Task: estimate the RPBE on rescaled rev-vdW-DF2 geometries result for a single As_Al defect 2.9 Å beneath the Al-terminated NiAl(100) surface (remark: the same calculation in rev-vdW-DF2 missed its lab check on pure metals; reference state: run without spin, though it may be magnetic).
Answer: impurity segregation energy, E(this site) − E(same site type 5.7 Å deep) -0.02 eV